Simulation summary

amorphous SiO2 surface model (OH coverage = 4.1 nm⁻²), band of the antisymmetric Si-O stretch of OH bonded to Si (mixed with the bend of OH bonded to Si; Si-O stretch of OH bonded to Si; one mode per cell), cell area 1.5 nm² by r²SCAN+rVV10 (remark: such values missed their lab check in r2SCAN+rVV10; one small patch, and a learned potential made the glass) => harmonic vibrational wavenumber ν̃ 1049 cm^-1